Q: What does r²SCAN+rVV10 give for Ra5Sb4Te3 (space group P-3m1) (face: (0 1 4))?
A: The γ_(014) for the most stable termination is 0.37 J m⁻² and the (014) work function for the energetically most favorable termination is 3.41 eV.